First-principles data

Within r²SCAN+rVV10, the antipolar Pbca phase of HfO2 with Gd substituted on 6.25% of the cation sites and 1.56% of the O sites vacant for charge compensation (clamped to the polar phase's (111) plane at +1% biaxial strain, in its own lowest orientation, one quasi-random Hf30Gd2O63 cell) (remark: not checked against measurements) is found to have a shortest edge of the pseudocubic cell of 5.067 Å, a middle edge of the pseudocubic cell of 5.093 Å and a longest edge of the pseudocubic cell of 5.250 Å.
the antipolar Pbca phase of HfO2 with Lu substituted on 6.25% of the cation sites and 1.56% of the O sites vacant for charge compensation (clamped to the polar phase's (111) plane at -2% biaxial strain, in its own lowest orientation, one quasi-random Hf30Lu2O63 cell) was studied in r²SCAN+rVV10 (remark: not checked against measurements), where its shortest edge of the pseudocubic cell equals 4.966 Å, its middle edge of the pseudocubic cell equals 5.038 Å and its longest edge of the pseudocubic cell equals 5.190 Å.
the antipolar Pbca phase of HfO2 with Al substituted on 12.5% of the cation sites and 3.12% of the O sites vacant for charge compensation (clamped to the polar phase's (001) plane at -2% biaxial strain, in its own lowest orientation, one quasi-random Hf28Al4O62 cell) was studied in PBEsol (remark: not checked against measurements), where its shortest edge of the pseudocubic cell equals 4.877 Å, its middle edge of the pseudocubic cell equals 5.055 Å and its longest edge of the pseudocubic cell equals 5.139 Å.
Within PBEsol, polar orthorhombic HfO2 (space group 29) with cation-site Ba at 6.25% and compensating O vacancies on 3.12% of the O sublattice (clamped to the polar phase's (111) plane at +2% biaxial strain, in its own lowest orientation, one quasi-random Hf30Ba2O62 cell) (remark: not checked against measurements) is found to have a shortest edge of the pseudocubic cell of 5.064 Å, a middle edge of the pseudocubic cell of 5.141 Å and a longest edge of the pseudocubic cell of 5.268 Å.
P42/nmc tetragonal Hf0.75Zr0.25O2, Ba on 6.25% of cation sites, compensating O vacancies on 3.12% of O sites (stress-free, one quasi-random Hf23Zr7Ba2O62 cell) was studied in r²SCAN+rVV10 (remark: not checked against measurements; the tetragonal cell is distorted, and is tetragonal only on average), where its shortest edge of the pseudocubic cell equals 5.106 Å, its middle edge of the pseudocubic cell equals 5.125 Å and its longest edge of the pseudocubic cell equals 5.199 Å.